| Compound | Case | Functional | Remark | Result |
|---|---|---|---|---|
| H at a subsurface interstitial site of the Si-terminated hexagonal-phase MoSi2(10-11) surface | the most weakly bound atom of an adsorbed layer of 9.8 H atoms/nm² (7 per cell), with the others left on the surface, most stable site up to 2.15 Å deep | rev-vdW-DF2 | - | Δz of H from the topmost clean-surface atoms (positive outward) -2.19 Å; shortest H–Mo distance 1.84 Å; shortest H–Si distance 1.94 Å; distance from H to its nearest H neighbor in the adlayer 3.14 Å; Bader charge of the hydrogen atom -0.40 e |
| H penetration TS at TaSi2(10-12) (Si-terminated) | the most weakly bound atom of an adsorbed layer of 9.8 H atoms/nm² (10 per cell), with the others left on the surface, between its most stable site up to 2.15 Å deep and that 2.15 to 4.3 Å deep | rev-vdW-DF2 | the saddle leads to a state with another adatom moved | Δz of H from the topmost clean-surface atoms (positive outward) -1.20 Å; shortest H–Si distance 1.70 Å; shortest H–Ta distance 1.84 Å; distance from H to its nearest H neighbor in the adlayer 2.21 Å; Bader charge of the hydrogen atom -0.69 e |
| TS for H penetration into the Al/Ru-terminated RuAl(110) surface | 1.3 H atoms/nm², between its most stable site on the surface and that up to 2.15 Å deep | rev-vdW-DF2 | - | Δz of H from the topmost clean-surface atoms (positive outward) -0.19 Å; shortest H–Ru distance 1.80 Å; shortest H–Al distance 1.81 Å; Bader charge of the hydrogen atom -0.60 e |